Li2AgBi (Fm-3m)
functional: PBE
calculated density: 7.228 g cm⁻³
average nearest-neighbor distance ⟨dNN⟩: 2.911 Å
cell length a: 6.723 Å
average of the 8 shortest interatomic distances from the Bi site: 2.911 Å

hexagonal tungsten silicide (P6_222)
functional: PBEsol
cell length a: 4.578 Å
c-axis length: 6.607 Å
calculated density: 9.970 g cm⁻³
average nearest-neighbor distance ⟨dNN⟩: 2.563 Å
observed: a = 4.614, c = 6.414 Å (CrSi2 type, hexagonal, 300 K), density = 10.12 g/cm³ (CrSi2 type (C40), X-ray density)